Simulation summary

Q: What does LAK give for NaLiPb2S3 (Cm) (remark: doubtful: it includes the strain energy of another functional's geometry)?
A: The energy of mixing from Na2Pb2S3 and Li2Pb2S3 in the C2/m structure is 15.06 meV/atom.

Task: estimate the DFT-HSE06 result for AlY<sub>2</sub>N<sub>3</sub> (C2/m, monoclinic).
Answer: volume 12.7 Å³ per atom

Task: estimate the MS-PBEl result for Pd<sub>6</sub>Ti<sub>2</sub>HfZr<sub>3</sub> (Cmmm, orthorhombic).
Answer: volume 17.5 Å³ per atom

Q: What does evGW@r2SCAN give for a neutral vanadium-on-Co antisite in half-Heusler CoVGe (24-atom supercell)?
A: The calculated gap between filled and empty levels is 0.174 eV.